Simulation summary

revPBE+D3(BJ) predicts that ordered Ga$_{0.5}$Al$_{0.5}$N in P3m1, #156 (P3m1 order with 17% unlike pairs) (remark: doubtful: it includes the strain energy of another functional's geometry) has a total energy minus that of the P3m1 configuration in which 33% of pairs are unlike of -1.124 meV atom⁻¹.